Computed values

| crystal | space group | system | functional | workfunction [eV] |
|---|---|---|---|---|
| CuS2 | Pa-3 | (100) surface | r²SCAN | 5.31 |